First-principles data

With WC, we obtain for a neutral Ge vacancy in TaVGe in P4/nmm (24-atom cell, from the pure elements) (remark: doubtful: it includes the strain energy of another functional's geometry) a formation energy of 3.44 eV.
With MS1, we obtain for a neutral Ga vacancy (site 2 of 6) in Ga8N7P in Cm (32-atom cell, from the pure elements) (remark: doubtful: it includes the strain energy of another functional's geometry) a formation energy of 3.71 eV.
Calculations on the neutral Vac_{H} defect (site 2 of 2) in orthorhombic BaH₄P₂O₈ (60-atom cell, from the pure elements) with PBEsol (remark: doubtful: the cell isn't fully relaxed) yield a formation energy of 3.21 eV.
With PET-OMAD-S (machine-learned potential), we obtain for the neutral Cᵢ defect in Pt₆ZnSb in P4/mmm (32-atom cell, from the pure elements) a formation energy of 2.35 eV.
Calculations on the neutral Vac_{Al} defect (site 2 of 5) in Ga₂Al₅As₇ in Cm (42-atom cell, from the pure elements) with HSE06 (remark: doubtful: it includes the strain energy of another functional's geometry) yield a formation energy of 5.19 eV.
With PET-OMat-S (machine-learned potential), we obtain for the neutral Y_{La} defect in La₆YSe₈ in I4/mmm (30-atom cell, from the pure elements) a formation energy of 0.46 eV.
With r²SCAN, we obtain for the neutral Vac_{Ag} defect (site 2 of 2) in Ag₄GeSb₃Te₈ in R3̄m (32-atom cell, from the pure elements) a formation energy of -0.03 eV.
Calculations on a neutral H interstitial in Ba2Pt3Zn6 in P31m (33-atom cell, from the pure elements) with HSE06 (remark: doubtful: it includes the strain energy of another functional's geometry) yield a formation energy of -0.19 eV.
With rev-vdW-DF2, we obtain for the neutral Hᵢ defect in CdSnS₂ in P4/mmm (32-atom cell, from the pure elements) (remark: doubtful: it includes the strain energy of another functional's geometry) a formation energy of 1.66 eV.
With vdW-DF, we obtain for the neutral Vac_{Zn} defect (site 2 of 4) in Mg₄LaZn₈ in C2/m (26-atom cell, from the pure elements) (remark: doubtful: it includes the strain energy of another functional's geometry) a formation energy of 0.97 eV.
Calculations on the neutral Inᵢ defect in SrIn₅ in F4̄3m (24-atom cell, In-rich) with LDA (remark: doubtful: it includes the strain energy of another functional's geometry) yield a formation energy of -0.39 eV.
With LDA, we obtain for a neutral Ga-on-Ag antisite in Ag2InGaTe4 in I-42m (32-atom cell, from the pure elements) (remark: doubtful: it includes the strain energy of another functional's geometry) a formation energy of 0.41 eV.